Computed values

Mo1 N4 Zr4 (space group I4/m) by vdW-DF-cx (remark: doubtful: it includes the strain energy of another functional's geometry) => E_f -1.83 eV atom⁻¹
Cd2 Se3 Sn1 (space group P-3m1) by HSE06 (remark: doubtful: it includes the strain energy of another functional's geometry) => E_f -0.53 eV atom⁻¹
Ag1 Pt2 Sc1 (space group P4/mmm) by RPA@r2SCAN => E_f -0.83 eV atom⁻¹
Rb2AgBr7 (space group I4/mmm) by PBEsol => E_f -0.94 eV atom⁻¹
Rb2ZnH4 (space group I4/mmm) by BEEF-vdW => E_f -0.07 eV atom⁻¹
ordered Sc0.625Ga0.375N (space group C222) by RPA@r2SCAN => E_f -1.32 eV atom⁻¹
S1 Te1 W1 (space group Cm) by r2SCAN+rVV10 => E_f -0.48 eV atom⁻¹
Co1 Cu2 O3 (space group Pmmn) by SCAN+rVV10 (remark: doubtful: it includes the strain energy of another functional's geometry) => E_f -0.89 eV atom⁻¹
Pt3TeSe5 (space group R3) by LDA (remark: doubtful: it includes the strain energy of another functional's geometry) => E_f -0.40 eV atom⁻¹
N1 S4 Sr1 (space group P-1) by HSE06 (remark: doubtful: it includes the strain energy of another functional's geometry) => E_f -0.42 eV atom⁻¹
Hf2 S4 Se2 Sn1 (space group P-3m1) by SevenNet-0+D3(BJ) (machine-learned potential) => E_f -1.26 eV atom⁻¹
C7 Ta3 V2 W2 (space group R3m) by SG4 (remark: doubtful: it includes the strain energy of another functional's geometry) => E_f -0.36 eV atom⁻¹